First-principles data

neutral complex [Ta(C6H5O3)(OH)4] in water, distorted octahedral, singlet, ligand bound by 1 carbonyl O and 1 phenolic O; ligand, in any protonation state: maltolate
functional: ωB97M-V/SMD//B3LYP-D4 with no outer waters
Wiberg index for Ta bonding to the phenolic O of the ligand: 0.58
Wiberg bond index between Ta and the ligand's carbonyl O: 0.38
lowest Ta–OH Wiberg bond index: 0.81
maximum Ta–OH Wiberg bond index: 0.94